At the DFT-r2SCAN level, a (100) film of BaRh2GeP (about 8 Å thick, with Ru for the outermost Rh) shows a work function of 4.0 eV.
According to DFT-PBEsol, rhombohedral MgLa₂HfO₆(11-20) [R-3, rhombohedral] (thickness t = 8.6 Å) has an E_vac − E_CBM of 2.1 eV.
At the DFT-PBEsol level, a neutral interstitial nitrogen atom in tetragonal Nb₄AlB [P4/mcc, tetragonal] (24-atom host supercell) shows a density of states within about 0.4 eV of the Fermi energy of 0.522 states/eV per atom.
At the PET-OMat-S (machine-learned potential) level, tetragonal ordered Cs₀.₅Rb₀.₅AgBr₃ [I-4m2, tetragonal] shows a ΔE_f of -1.0 eV atom⁻¹.
According to DFT-HSE06, CuRhSiS4 [Imma] has a computed maximum gap around the Fermi energy of 1.816 eV and a computed occupied-unoccupied gap of 1.816 eV.
At the DFT-r2SCAN level, tetragonal K₄InBr₅(001) [I4/m, tetragonal] (thickness t = 13.1 Å) shows an E_vac − E_CBM of 1.2 eV.
At the DFT-HSE06 level, lanthanum replacing barium in orthorhombic Ba₂Ag₃GaAl₄ [C222, orthorhombic] (1 out of 6) shows a ΔE_sub of -1.0 eV.
According to SG4, HfTaSi [Fmmm] has a volume per atom of 17 Å³ per atom.
At the DFT-PBEsol level, tetragonal Tl₅AgO₂S [P4/mmm, tetragonal] shows a density of states within about 0.4 eV of the Fermi energy of 0.150 states/eV per atom.
At the DFT-r2SCAN level, neutral zirconium on the titanium site in tetragonal ScZrTiAl [P4/nmm, tetragonal] (32-atom cell, μ_i = μ_i(pure element)) shows a formation energy of 0.0 eV.
At the DFT-HSE06 level, the (010) surface of CsKPt2O4 [Amm2] (10.2 Å film) shows a density of states within about 0.2 eV of the Fermi energy of 0.409 states/eV per atom.
According to DFT-PBEsol, tetragonal Mg₆GaSn [P4/mmm, tetragonal] has a density of states within about 0.4 eV of the Fermi energy of 0.370 states/eV per atom.